First-principles data

- orthorhombic CoB (Pnma): r²SCAN bulk modulus 326 GPa
- trigonal GaVTiC (P-3m1): r²SCAN bulk modulus 169 GPa
- tetragonal HgAg2SiS4 (I-42m): r²SCAN bulk modulus 63 GPa
- GdCr2Ge2C (P4/mmm): r²SCAN bulk modulus 139 GPa